{"compound": "amorphous indium gallium zinc oxide with an atomic ratio of In:Ga:Zn = 5:1:3", "system": "O atom (bonded to 3 In and 1 Zn; to 2 In and 1 Zn without the defect; 3.43 Å from the defect) at an O vacancy (charge 0; the missing O was bonded to 4 In; nearest metals In at 1.8 Å, In at 2.2 Å, In at 2.3 Å, In at 2.5 Å and In at 3.7 Å)", "method": "r²SCAN", "remark": "such values missed their lab check; a learned potential made the glass", "¹⁷O quadrupole coupling constant (C_Q) [MHz]": 2.46, "EFG asymmetry parameter η": 0.69}
{"compound": "amorphous indium-zinc oxide (1:2 In:Zn)", "system": "O atom (bonded to 3 In and 1 Zn; 2.80 Å from the defect) at an O vacancy holding one H (charge +1; as H on metal; the missing O was bonded to 4 In; nearest metals In at 1.9 Å, In at 2.2 Å, In at 2.5 Å, Zn at 2.9 Å and In at 2.9 Å)", "method": "LAK on r2SCAN geometries", "remark": "such values missed their lab check; a learned potential made the glass", "¹⁷O quadrupole coupling constant (C_Q) [MHz]": -3.26}
{"compound": "a-InGaZnO4 (low density, 4.75 g/cc)", "system": "O atom (bonded to 2 In and 1 Ga; 3.35 Å from the defect) at interstitial H (charge +1; as a hydroxyl; nearest metals In at 2.7 Å, In at 2.8 Å, Zn at 2.9 Å, In at 3.2 Å and In at 3.6 Å)", "method": "HSE06 on r2SCAN geometries", "remark": "such values missed their lab check; a learned potential made the glass; includes a lasting rearrangement of the glass; the sign means little, as η is near 1", "¹⁷O quadrupole coupling constant (C_Q) [MHz]": 3.98}
{"compound": "amorphous In-Ga-Zn oxide (In:Ga:Zn = 2:2:1)", "system": "O atom (bonded to 2 In and 1 Ga; 3.16 Å from the defect) at interstitial H (charge -1; as a hydroxyl; nearest metals Ga at 2.5 Å, In at 2.7 Å, Ga at 3.2 Å, In at 3.2 Å and Ga at 3.5 Å)", "method": "LAK on r2SCAN geometries", "remark": "such values missed their lab check; a learned potential made the glass; it may ionize in a larger cell; metals trap two of the electrons, and in HSE06 such forms are almost never as stable as charge +1; includes a lasting rearrangement of the glass", "¹⁷O quadrupole coupling constant (C_Q) [MHz]": 4.48}
{"compound": "amorphous indium gallium zinc oxide with an atomic ratio of In:Ga:Zn = 1:1:4", "system": "O atom (bonded to 1 In, 1 Ga and 2 Zn; 2.62 Å from the defect) at interstitial H (charge -1; as a hydroxyl; nearest metals Zn at 2.3 Å, In at 2.6 Å, Ga at 2.7 Å, In at 2.8 Å and Ga at 2.8 Å)", "method": "LAK on r2SCAN geometries", "remark": "such values missed their lab check; a learned potential made the glass; it may ionize in a larger cell; metals trap two of the electrons, and in HSE06 such forms are almost never as stable as charge +1", "¹⁷O quadrupole coupling constant (C_Q) [MHz]": 2.15}
{"compound": "amorphous indium gallium zinc oxide with an atomic ratio of In:Ga:Zn = 4:2:3", "system": "O atom (bonded to 2 In, 1 Ga and 1 Zn at 1.97 to 2.20 Å), quenched, defect-free, sample ID 6", "method": "HSE06 on r2SCAN geometries", "remark": "such values missed their lab check; a learned potential made the glass", "¹⁷O quadrupole coupling constant (C_Q) [MHz]": -2.39}
{"compound": "amorphous indium-zinc oxide (1:3 In:Zn)", "system": "O atom (bonded to 4 Zn at 2.01 to 2.10 Å), quenched, defect-free, sample ID 4", "method": "r²SCAN", "remark": "such values missed their lab check; a learned potential made the glass; the sign means little, as η is near 1", "¹⁷O quadrupole coupling constant (C_Q) [MHz]": 2.29, "EFG asymmetry parameter η": 0.91}
{"compound": "amorphous indium gallium zinc oxide with an atomic ratio of In:Ga:Zn = 3:1:1", "system": "O atom (bonded to 3 In and 1 Ga; 3.86 Å from the defect) at interstitial H (charge +1; as a hydroxyl; nearest metals In at 2.6 Å, Zn at 2.7 Å, In at 2.7 Å, Ga at 2.7 Å and In at 2.8 Å)", "method": "HSE06 on r2SCAN geometries", "remark": "such values missed their lab check; a learned potential made the glass", "¹⁷O quadrupole coupling constant (C_Q) [MHz]": 3.26}
{"compound": "amorphous indium gallium zinc oxide with an atomic ratio of In:Ga:Zn = 5:1:6", "system": "O atom (bonded to 1 In, 1 Ga and 2 Zn at 1.88 to 2.29 Å), quenched, defect-free, sample ID 3", "method": "r²SCAN", "remark": "such values missed their lab check; a learned potential made the glass", "¹⁷O quadrupole coupling constant (C_Q) [MHz]": -2.03, "EFG asymmetry parameter η": 0.18}
{"compound": "amorphous In-Ga oxide (In:Ga = 1:5)", "system": "O atom (bonded to 1 In and 2 Ga at 1.79 to 2.15 Å), defect-free, quenched sample 1", "method": "LAK on r2SCAN geometries", "remark": "such values missed their lab check; a learned potential made the glass", "¹⁷O quadrupole coupling constant (C_Q) [MHz]": 4.96}
{"compound": "amorphous indium gallium zinc oxide with an atomic ratio of In:Ga:Zn = 1:3:6", "system": "O atom (bonded to 1 In, 1 Ga and 1 Zn at 1.83 to 2.13 Å), quenched, defect-free, sample ID 1", "method": "LAK on r2SCAN geometries", "remark": "such values missed their lab check; a learned potential made the glass", "¹⁷O quadrupole coupling constant (C_Q) [MHz]": 5.64}
{"compound": "amorphous In-Ga-Zn oxide (In:Ga:Zn = 2:1:1)", "system": "O atom (bonded to 2 In, 1 Ga and 1 Zn at 1.88 to 2.31 Å), defect-free, quenched sample 6", "method": "LAK on r2SCAN geometries", "remark": "such values missed their lab check; a learned potential made the glass", "¹⁷O quadrupole coupling constant (C_Q) [MHz]": 2.43}
{"compound": "amorphous indium gallium zinc oxide with an atomic ratio of In:Ga:Zn = 3:1:2", "system": "O atom (bonded to 2 In and 2 Zn; 3.98 Å from the defect) at an O vacancy holding one H (charge +1; as H on metal; the missing O was bonded to 3 In; nearest metals In at 2.0 Å, In at 2.3 Å, In at 2.5 Å, Zn at 3.6 Å and In at 3.7 Å)", "method": "r²SCAN", "remark": "such values missed their lab check; a learned potential made the glass", "¹⁷O quadrupole coupling constant (C_Q) [MHz]": -2.76, "EFG asymmetry parameter η": 0.28}
{"compound": "amorphous indium gallium zinc oxide with an atomic ratio of In:Ga:Zn = 2:1:2", "system": "O atom (bonded to 1 In and 3 Zn; 4.00 Å from the defect) at interstitial H (charge -1; as H on metal; nearest metals Zn at 1.8 Å, In at 1.9 Å, Zn at 2.4 Å, In at 3.3 Å and Zn at 3.4 Å)", "method": "r²SCAN", "remark": "such values missed their lab check; a learned potential made the glass; usually not the lowest form at this charge", "¹⁷O quadrupole coupling constant (C_Q) [MHz]": 2.03, "EFG asymmetry parameter η": 0.57}
{"compound": "amorphous indium gallium zinc oxide with an atomic ratio of In:Ga:Zn = 1:3:2", "system": "O atom (bonded to 1 In and 2 Ga; 2.87 Å from the defect) at an O vacancy (charge +2; the missing O was bonded to 2 In and 1 Ga; nearest metals Ga at 2.0 Å, Ga at 2.4 Å, In at 2.4 Å, In at 3.0 Å and Ga at 3.0 Å)", "method": "HSE06 on r2SCAN geometries", "remark": "such values missed their lab check; a learned potential made the glass; includes a lasting rearrangement of the glass", "¹⁷O quadrupole coupling constant (C_Q) [MHz]": 5.08}
{"compound": "amorphous indium-gallium oxide (3:1 In:Ga)", "system": "O atom (bonded to 3 In; 3.61 Å from the defect) at interstitial H (charge -1; as H on metal; nearest metals In at 1.8 Å, In at 2.0 Å, Ga at 2.8 Å, In at 3.0 Å and Ga at 3.1 Å)", "method": "r²SCAN", "remark": "such values missed their lab check; a learned potential made the glass; usually not the lowest form at this charge", "¹⁷O quadrupole coupling constant (C_Q) [MHz]": 5.33, "EFG asymmetry parameter η": 0.56}
{"compound": "amorphous indium-gallium oxide (1:1 In:Ga)", "system": "O atom (of a hydroxyl; neighbours Ga at 1.89 Å (which has 4 O), In at 2.28 Å (6 O); H at 0.971 Å; 0.97 Å from the defect) at an O vacancy holding two H (charge +2; as one H on metal and a hydroxyl; the missing O was bonded to 1 In and 2 Ga; nearest metals Ga at 1.8 Å, Ga at 1.9 Å, In at 2.4 Å, Ga at 3.4 Å and In at 3.8 Å)", "method": "LAK on r2SCAN geometries", "remark": "such values missed their lab check; a learned potential made the glass", "¹⁷O quadrupole coupling constant (C_Q) [MHz]": -7.56, "EFG asymmetry parameter η": 0.66}
{"compound": "amorphous indium gallium zinc oxide with an atomic ratio of In:Ga:Zn = 4:1:1", "system": "O atom (bonded to 2 In and 2 Ga; 2.59 Å from the defect) at an O vacancy holding one H (charge +1; as H on metal; the missing O was bonded to 3 In and 1 Ga; nearest metals In at 2.2 Å, In at 2.3 Å, Zn at 2.8 Å, In at 2.8 Å and Ga at 3.3 Å)", "method": "HSE06 on r2SCAN geometries", "remark": "such values missed their lab check; a learned potential made the glass", "¹⁷O quadrupole coupling constant (C_Q) [MHz]": -2.59}
{"compound": "amorphous indium-zinc oxide (1:1 In:Zn)", "system": "O atom (bonded to 3 In and 1 Zn; 3.56 Å from the defect) at interstitial H (charge +1; as a hydroxyl; nearest metals Zn at 2.5 Å, Zn at 2.6 Å, Zn at 2.6 Å, Zn at 2.7 Å and Zn at 2.7 Å)", "method": "r²SCAN", "remark": "such values missed their lab check; a learned potential made the glass; the structure isn't a minimum in HSE06; includes a lasting rearrangement of the glass", "¹⁷O quadrupole coupling constant (C_Q) [MHz]": 3.42, "EFG asymmetry parameter η": 0.47}